{"compound": "a-SiO₂ slab with 4.1 surface OH per nm²", "system": "WCl5 adsorbed on a full inhibitor layer of acetic acid (bound by AcOH + OH* → C2H3O2* + H2O; 3.4 per nm²), in-plane cell area 1.45 nm²", "method": "transition-state theory on optB88-vdW//r2SCAN+rVV10", "remark": "not checked against measurements; one patch of a glass that a learned potential made; the slab has a lower form; with estimated vibrations", "Arrhenius Ea for molecular desorption at 400 °C [eV]": 1.25, "common logarithm of k_des in s⁻¹ for the molecularly adsorbed species leaving intact at 250 °C": 5.2, "common logarithm of k_des in s⁻¹ for the molecularly adsorbed species leaving intact at 400 °C": 7.9, "common logarithm of k_des in s⁻¹ for the molecularly adsorbed species leaving intact at 550 °C": 9.6}